| Compound | Space group | System | Functional | Result |
|---|---|---|---|---|
| Ba2 Ge1 Se4 | Ama2, No. 40 | -1.6% biaxial strain in the (001) plane | r²SCAN | longest distance from Ba to its first shell of neighbours 3.922 Å; strain normal to the (001) plane 1.222 % |
| Ag1 Ni2 Sb1 | Fm-3m, No. 225 | on the lattice of Ni2CuSb | PBEsol+DMFT | largest lasting moment of a d shell in the paramagnet 0.043 μB; largest instantaneous moment of a d shell 0.900 μB; mass enhancement of the quasiparticles 1.216 |
| MgCd3SeTe3 | P3m1 | - | PBEsol | bulk modulus 42 GPa |
| KScSTe | R3m | - | optB88-vdW | calculated band gap 0.74 eV |
| WC-type hafnium monosulfide | P-6m2, No. 187 | -1.2% biaxial strain in the (11-20) plane | PBEsol | volume 16.4 Å³/atom |
| defect chalcopyrite CdAl2Se4 | I-4 | - | PBEsol | lowest optical phonon at the zone centre (negative if imaginary) 64.50 cm⁻¹; mean electronic relative permittivity 6.480; long-wavelength refractive index (mean over directions) 2.546; birefringence (extraordinary less ordinary index) -0.022 |
| HgPbF6 | R-3 | - | r²SCAN | lowest optical phonon at the zone centre (negative if imaginary) 67.30 cm⁻¹; mean electronic relative permittivity 2.862; long-wavelength refractive index (mean over directions) 1.692 |
| InAlBP3 | Cm | - | HSE06 | calculated smallest direct gap 1.456 eV |